Simulation summary

* orthorhombic Sr2RhSi3 (space group Fmmm, No. 69): r2SCAN E_f -0.6 eV/atom
* La2Pd3AlSn4 (space group P-4m2): r2SCAN σ_abs/V for a small spherical nanoparticle in water at λ = 400–700 nm 16 μm²/μm³, σ_abs/V for a small spherical nanoparticle in water at λ = 700–1350 nm 6.4 μm²/μm³
* monoclinic Li3Mg2UO6 (space group C2/m, No. 12): r²SCAN+U shifted to the HSE06 gap direct absorption edge (α = 1 μm⁻¹) 4.14 eV, calculated offset of the absorption onset above the band gap 0.13 eV, direct absorption edge (α = 10 μm⁻¹) 5.89 eV, direct contribution to the absorption coefficient at 589 nm 0.00 per μm, photovoltaic efficiency limit of a 0.5 μm film from direct optical transitions 0.0 %
* rhombohedral SrYMg2Ni8 (space group R3m, No. 160): r2SCAN magnetization 0.13 T, degree of spin polarisation at the Fermi energy -67 %